First-principles data

Compound, Space group, Case, Theory, Remark, Result
Cd2SeTe, P4/nmm, "(100) surface, 6.2 Å film", DFT-PBEsol, -, surface energy σ 0.56 J/m²
MgCd2SSe2, P3m1, -, DFT-PBEsol, -, average volume per atom 20.7 Å^3/atom
(001) TiCo4Ge6 surface, I-42m, 12.7 Å film, DFT-PBEsol, -, work function 4.96 eV
ordered Ta0.25Nb0.75S2, Immm, -, MS1, -, D(E) averaged from about 0.4 eV below to about 0.4 eV above EF 0.515 states/eV per atom
In5AlP2As4, P3m1, -, r²SCAN+D3(BJ), -, calculated largest energy gap near the Fermi level 0.641 eV; calculated HOMO-LUMO energy gap ΔEHL 0.641 eV
Sn4GeSSe9, Cm, "two-dimensional (2D) nanosheet, 1 layer", optPBE-vdW, doubtful: it includes the strain energy of another functional's geometry, ΔHf -0.20 eV/atom
(101) BaFe2Si2 surface, I4/mmm, 11.4 Å film, BEEF-vdW, -, D(E) averaged from about 0.2 eV below to about 0.2 eV above EF 0.729 states/eV per atom; spin polarization ratio near the Fermi energy -26.05 %; maximum local spin moment 1.843 μ_B
double perovskite Ba2CdWO6, Fm-3m, "gallium substitutional on cadmium (Ga(Cd)), 1 in 4", DFT (r2SCAN), -, net spin magnetization integrated over the cell 1 μ_B; maximum local spin moment 0.170 μ_B
Rb2NaRuF6, Fm-3m, "(110) surface, 9.0 Å film", r²SCAN+D3(BJ), -, CBM depth below vacuum 4.04 eV
In3GaTe3Se, Pm, -, HSE06+D3, -, average volume per atom 33.6 Å^3/atom
Mg2SeTe, R-3m, "(10-10) surface, 10.4 Å film", hybrid DFT (HSE06), -, mean distance to the closest neighbouring atom 2.633 Å; vertical distance between the film's topmost and bottommost nuclei 9.631 Å; separation of the closest pair of atoms 2.455 Å
(001) CoGaGe surface, P4/nmm, 10.9 Å film, DFT (LDA), -, surface energy σ 1.59 J/m²
Ga5Al3N6As2, P3m1, "neutral vacant nitrogen site (Va(N)) (site 3 of 6), 48-atom cell", hybrid DFT (HSE06), -, D(E) averaged from about 0.4 eV below to about 0.4 eV above EF 0.103 states/eV per atom
(100) K2NaNbO4 surface, I-4, 11.4 Å film, HSE12s, -, ionisation energy 6.15 eV
Mg9In2Al, P4/mmm, -, r²SCAN+rVV10+SOC, -, D(E) averaged from about 0.4 eV below to about 0.4 eV above EF 0.382 states/eV per atom
RhPt5, Cmmm, -, DFT (r2SCAN), -, ΔHf -0.01 eV/atom